Within r²SCAN, tetragonal Co2As (I4/mmm, tetragonal) is found to have an E_f of 0.0 eV per atom. When Co2As (phase not stated) is measured, the formation enthalpy is -13.5 kcal/mol (298 K).

cubic IrAu7 (Fm-3m, cubic) was studied in DFT-LDA, where its E_f equals 0.2 eV per atom.

TaSiP (P4/nmm) was studied in HSE, where its E_f equals -0.7 eV per atom.

monoclinic ordered Ni2In0.5Ga2.5 (Cm, monoclinic) was studied in PET-OMat-S (machine-learned potential), where its E_f equals -0.3 eV per atom.

Within GGA-PBEsol, Sr3Sn2GeF18 (R32) is found to have an E_f of -3.1 eV per atom.

monoclinic ordered Zr0.5Ti0.5Se2 (P2/m, monoclinic) was studied in PET-OMat-S (machine-learned potential) (remark: doubtful: it includes the strain energy of another functional's geometry), where its E_f equals -1.2 eV per atom.

Within MS2, MnPdGa2 (P4/mmm) (remark: not the ground state) is found to have an E_f of -0.4 eV per atom.

trigonal NiPb4 (P3121, trigonal) was studied in HSE, where its E_f equals 0.0 eV per atom.

Within SOGGA, NaCuMnTeSe (P3m1) (remark: doubtful: it includes the strain energy of another functional's geometry) is found to have an E_f of -0.3 eV per atom.

trigonal GaSnO3 (P-31m, trigonal) was studied in GGA-PBEsol, where its E_f equals -1.7 eV per atom.

rhombohedral Ta2W3Mo2 (R-3m, rhombohedral) was studied in optB88-vdW (remark: doubtful: it includes the strain energy of another functional's geometry), where its E_f equals -0.1 eV per atom.

monoclinic VAu2 (C2/m, monoclinic) was studied in PET-OMat-S (machine-learned potential), where its E_f equals 0.0 eV per atom.

Within GGA-PBEsol, monoclinic Co3Cu7 (Cm, monoclinic) is found to have an E_f of 0.1 eV per atom.

Within r²SCAN, triclinic V9S8 (P1, triclinic) is found to have an E_f of -1.1 eV per atom.

AlMoIrRh (Pmmm) was studied in RPA@r2SCAN, where its E_f equals -0.3 eV per atom.

Within mBEEF, Hg3Zn5S6Te2 (P3m1) (remark: doubtful: it includes the strain energy of another functional's geometry) is found to have an E_f of -0.5 eV per atom.

Within r²SCAN, monoclinic ZrHf3Si3Ge (Pm, monoclinic) is found to have an E_f of -0.8 eV per atom.

Within MS-PBEl, tetragonal Fe2PtAlC (P4/mmm, tetragonal) (remark: doubtful: the cell isn't fully relaxed) is found to have an E_f of -0.1 eV per atom.

Within DFT-LDA, trigonal ZrHfSnS6 (P3m1, trigonal) is found to have an E_f of -1.3 eV per atom.

LiCdSeH (R-3m) was studied in PET-OMat-S (machine-learned potential), where its E_f equals -0.5 eV per atom.

Within SCAN, 1T-PtSe2 (remark: doubtful: it includes the strain energy of another functional's geometry) is found to have an E_f of -0.5 eV per atom.

tetragonal Co5NiCu (I4mm, tetragonal) was studied in GGA-PBEsol, where its E_f equals 0.1 eV per atom.

monoclinic ordered Zr0.5Ti0.5Ag4 (C2/m, monoclinic) was studied in r²SCAN, where its E_f equals 0.0 eV per atom.

orthorhombic AgZnTe2 (Amm2, orthorhombic) was studied in GGA-PBEsol, where its E_f equals -0.1 eV per atom.